Computed values

(100)-oriented ScInO<sub>3</sub> surface (C2/m), 11.5 Å thick; GGA-PBEsol; ionization potential: 6.7 eV